crystal  symmetry  system  functional  remark  migration barrier at a hydrostatic volumetric strain of -1.5% [eV]  migration barrier at a hydrostatic volumetric strain of +1.5% [eV]  diffusion barrier with -2% equibiaxial strain applied in the (001) plane (most favourable orientation) [eV]  diffusion barrier with +2% equibiaxial strain applied in the (001) plane (most favourable orientation) [eV]  activation energy for migration in the most favorable orientation, uniaxially stressed along [110] to -1% strain [eV]  activation energy for migration in the most favorable orientation, uniaxially stressed along [110] to +1% strain [eV]
zinc-blende ZnS  F-43m  Cd migration by the vacancy mechanism, path: the lowest for long-range travel, on Zn's site, paired with a vacancy of Zn, charge -2  r2SCAN  a rival form or path lies close; not checked against measurements  1.359  1.398  1.209  1.304  1.319  1.368